DFT results

We ran r²SCAN+rVV10 on the reaction OH* + aniline → NHPh* + H2O (surface group's replacement) on hydroxylated bixbyite Y2O3(111) surface with a bridging OH density of 3.1 nm⁻² (periodic surface cell, 1.94 nm²) (remark: not checked against measurements; a higher saddle may lie on the way; the path ends above the lowest product, and the step's own rise may be far lower; the product isn't quite the equation's) and found that its overall barrier height, largest energy difference between any state and a later, higher one, counting desorption is 2.12 eV.
When migration of the C atom deeper into W at its (100) surface (C coverage 1.2 atoms/nm², from the most stable surface site to the most stable subsurface site up to 2.15 Å deep) is calculated with RPBE on rescaled rev-vdW-DF2 geometries (remark: the same calculation in rev-vdW-DF2 missed its lab check), the overall barrier height excluding zero-point energy is 2.70 eV.
We ran ωB97M-V//r²SCAN+rVV10 on the ligand transfer F* + HI → I* + HF, which hands I to a top Al atom (originally bonded to 2 O and 2 F) on fluorinated α-Al2O3(0001) with 10.2×10¹⁴ F/cm² (1.37 nm^2 surface supercell) (remark: r2SCAN+rVV10 missed its lab check on barriers; a lower path may exist; a more strongly bound state lies off this path; the starting site has a lower form) and found that its maximum energy climb along the path through desorption, from any state to a later one is 0.58 eV.
When inward diffusion of Cl at the Si-terminated NbSi2(10-12) surface (1.0 Cl atoms/nm², from its most stable site on the surface to that up to 2.15 Å deep) is calculated with r²SCAN+rVV10 on rescaled rev-vdW-DF2 geometries (remark: not checked against measurements; a host atom moved far off its site; a lower route may have been missed), the overall barrier height excluding zero-point energy is 7.16 eV.
We ran r²SCAN+rVV10 on rescaled rev-vdW-DF2 geometries on inward diffusion of O at the Pd(111) surface (the most weakly bound atom of an adsorbed layer of 10.1 O atoms/nm² (6 per cell), with the others left on the surface, from its most stable site on the surface to that up to 2.15 Å deep) (remark: not checked against measurements; the highest saddle may be that of a move along the surface; the saddle leads to a state with another adatom moved) and found that its overall barrier height excluding zero-point energy is 0.79 eV.
When outward diffusion of N at the stepped Mo(321) surface (the most weakly bound atom of an adsorbed layer of 5.4 N atoms/nm² (3 per cell), with the others left on the surface, from its most stable site 2.15 to 4.3 Å deep to that up to 2.15 Å deep) is calculated with r²SCAN+rVV10 on rescaled rev-vdW-DF2 geometries (remark: not checked against measurements; a whole plane shifted sideways, so it may depend on the slab's size), the overall barrier height excluding zero-point energy is 1.21 eV.
We ran rev-vdW-DF2 on N ingress at the Al-terminated (110) face of Al3Ta (nitrogen at 1.4 atoms per nm², moving from its lowest energy minimum at depths up to 2.15 Å to its lowest at depths of 2.15 to 5 Å) (remark: not checked against measurements) and found that its overall barrier height excluding zero-point energy is 1.26 eV, its zero-point vibrational energy (ZPVE) correction to the barrier height is -0.01 eV and its ν_0(300 °C) is 4.9e+12 s⁻¹.
We ran BEEF-vdW on rescaled rev-vdW-DF2 geometries on inward diffusion of O at the Si/Ti-terminated Ti5Si3(0001) surface (the most weakly bound atom of an adsorbed layer of 10.4 O atoms/nm² (5 per cell), with the others left on the surface, from its most stable site on the surface to that up to 2.15 Å deep) (remark: not checked against measurements; metastable, as a structure with one of the layer's atoms under the surface lies lower; the saddle leads to a state with another adatom moved) and found that its overall barrier height excluding zero-point energy is 0.70 eV.
When the etch step (*O)2SiF2 + HCl(g) + NH3(g) → (*O)SiClF2 + *OH + NH3(g) (HCl breaking the Si-O back bond, with NH3 as the proton's relay; once the site has reacted with 1 HF) on single-silanol-terminated (101) surface of α-cristobalite SiO2 with a hydroxyl density of 4.9 nm⁻² (supercell cross-section 1.63 nm²) is calculated with r²SCAN+rVV10 (remark: this method missed its lab check on barriers; a better way to the gas may need less; a higher saddle may lie on the way; a proton is already shared or passed in the adsorbed state; the saddle covers only a later part of the step), the overall activation barrier including desorption (largest uphill energy difference from any state to a later one) is 2.15 eV.
When inward diffusion of O at the N-terminated ε-TaN(10-11) surface (O coverage 1.2 atoms/nm², from the most stable surface site to the most stable subsurface site up to 2.15 Å deep) is calculated with RPBE on rescaled rev-vdW-DF2 geometries (remark: not checked against measurements), the overall barrier height excluding zero-point energy is 2.77 eV.
We ran RPBE//r²SCAN+rVV10 on the ligand transfer F* + AlCl2(CH3) → Cl* + AlFCl(CH3), which hands Cl to a top Ga atom (originally bonded to 3 F and 2 O) on (010) surface of fluorinated β-Ga2O3, 11.6 F atoms/nm² (1.37 nm^2 surface supercell) (remark: r2SCAN+rVV10 missed its lab check on barriers; a higher saddle may lie on the way; a lower path may exist; a more strongly bound state lies off this path; the surface is metastable, as it has a lower form) and found that its maximum energy climb along the path through desorption, from any state to a later one is 1.04 eV.
When S penetration into γ-TiAl through its Al-terminated (110) surface (indices of the four-atom cell, 1.5 S atoms/nm², from its most stable site on the surface to that up to 2.15 Å deep) is calculated with r²SCAN+rVV10 on rescaled rev-vdW-DF2 geometries (remark: not checked against measurements; the slab may have a lower magnetic state; the saddle leads to a state with a displaced host atom), the overall barrier height excluding zero-point energy is 3.39 eV.
When O in-diffusion at Al/Ru-terminated RuAl(110) (10.5 O/nm² (8/cell), weakest-bound adatom, surface → subsurface (≤ 2.15 Å deep), most stable site of each, rest on the surface) is calculated with rev-vdW-DF2 (remark: not checked against measurements; the saddle leads to a state with another adatom moved), the overall barrier height excluding zero-point energy is 1.18 eV, the zero-point vibrational energy (ZPVE) correction to the barrier height is -0.02 eV and the ν_0(300 °C) is 6.7e+12 s⁻¹.
We ran RPBE//r²SCAN+rVV10 on the ligand transfer F* + SiHCl(CH3)2 → Cl* + SiHF(CH3)2, which hands Cl to a top Hf atom (originally bonded to 5 F and 1 O) on amorphous HfO2 with 6.7 F per nm² (1.19 nm² cell) (remark: r2SCAN+rVV10 missed its lab check on barriers; a higher saddle may lie on the way; a more strongly bound state lies off this path; one patch of a glass that a learned potential made; the barrier may be largely the molecule's release from another site; the surface is metastable, as it has a lower form) and found that its maximum energy climb along the path through desorption, from any state to a later one is 0.87 eV.
We ran HSE06-D3(BJ)//r²SCAN+rVV10 on the reaction Si-H* + Mn(iPr-amd)2 → Si-Mn(iPr-amd)* + HiPr-amd (ligand exchange on a hydrogen-ended surface; iPr-amd = N,N'-diisopropylacetamidinato) on H-passivated Si(100)-(2×1), each dimer atom bonded to one H (periodic surface cell, 1.18 nm²) (remark: not checked against measurements) and found that its overall barrier height, largest energy difference between any state and a later, higher one, counting desorption is 1.66 eV.
We ran r²SCAN+rVV10 on the ligand transfer F* + Sn(acac)2 → acac* + SnF(acac), which hands acac to a top Al atom (originally bonded to 6 F) on α-AlF3(01-12) at its sixfold site (1.92 nm² cell) (remark: this method missed its lab check on barriers; a lower path may exist; the product has a lower form; the saddle may be that of another motion) and found that its maximum energy climb along the path through desorption, from any state to a later one is 2.77 eV.
We ran RPBE//r²SCAN+rVV10 on the ligand transfer Cl* + Hhfac → hfac* + HCl, which hands hfac to a top Ga atom (originally bonded to 3 N and 2 Cl) on GaN(0001) with three Cl for every four top Ga atoms (1.05 nm^2 surface supercell) (remark: r2SCAN+rVV10 missed its lab check on barriers; a higher saddle may lie on the way; a lower path may exist; includes a rearrangement after desorption; the polar slab has an unscreened field) and found that its maximum energy climb along the path through desorption, from any state to a later one is 3.43 eV.
We ran ωB97M-V//r²SCAN+rVV10 on the ligand transfer F* + AlCl(CH3)2 → Cl* + AlF(CH3)2, which hands Cl to a top Zr atom (originally bonded to 5 F and 3 O; already with 1 Cl in place of as many F) on m-ZrO2(-111) fluorinated to 18.0 F per nm² (1.33 nm^2 surface supercell) (remark: r2SCAN+rVV10 missed its lab check on barriers; a lower path may exist; a more strongly bound state lies off this path; the ligand ends on another atom; the starting surface has a lower form; the surface is metastable, as it has a lower form) and found that its maximum energy climb along the path through desorption, from any state to a later one is 1.59 eV.
When C outdiffusion at θ-CuAl2(001) (Al termination) (1.4 C/nm², most stable site at 2.15–5 Å depth → most stable site at depth ≤ 2.15 Å) is calculated with BEEF-vdW on rescaled rev-vdW-DF2 geometries (remark: not checked against measurements), the overall barrier height excluding zero-point energy is 0.53 eV.
We ran BEEF-vdW on rescaled rev-vdW-DF2 geometries on outward migration of atomic fluorine at the aluminum-terminated (100) surface of NiAl (1.5 F/nm², most stable site at 2.15–4.3 Å depth → most stable site at depth ≤ 2.15 Å) (remark: not checked against measurements) and found that its overall barrier height excluding zero-point energy is 0.13 eV.
When inward migration of oxygen at the stepped (10-15) surface of ruthenium (adsorbed oxygen at 14.8 atoms per nm² (15 per cell), only the most loosely bound atom below the surface, moving from its most favorable site at most 2.15 Å deep to the most favorable one between 2.15 and 4.3 Å deep) is calculated with r²SCAN+rVV10 on rescaled rev-vdW-DF2 geometries (remark: not checked against measurements), the overall barrier height excluding zero-point energy is 2.65 eV.
When the ligand transfer F* + In(CH3)3 → CH3* + InF(CH3)2, which hands CH3 to a top Mg atom (originally bonded to 5 F) on (110)-oriented MgF2 surface (1.58 nm^2 surface supercell) is calculated with rev-vdW-DF2//r²SCAN+rVV10 (remark: r2SCAN+rVV10 missed its lab check on barriers; a higher saddle may lie on the way; no saddle was found; the ligand ends on another atom), the maximum energy climb along the path through desorption, from any state to a later one is 2.49 eV.
When inward migration of nitrogen at the stepped (211) surface of iridium (5.5 N/nm² (4/cell), weakest-bound adatom, surface → subsurface (≤ 2.15 Å deep), most stable site of each, rest on the surface) is calculated with RPBE on rescaled rev-vdW-DF2 geometries (remark: not checked against measurements; metastable, as a structure with two adatoms bonded lies lower), the overall barrier height excluding zero-point energy is 2.17 eV.
We ran RPBE//r²SCAN+rVV10 on the reaction N-H* + Hf(OMe)4 → N-Hf(OMe)3* + MeOH (first ligand exchange) on β-Si3N4(0001) with 6.0 NH2 and 6.0 NH per nm² (1.50 nm² cell) (remark: r2SCAN+rVV10 missed its lab check on barriers; the path ends above the lowest product, and the step's own rise may be far lower) and found that its overall barrier height, largest energy difference between any state and a later, higher one, counting desorption is 1.17 eV.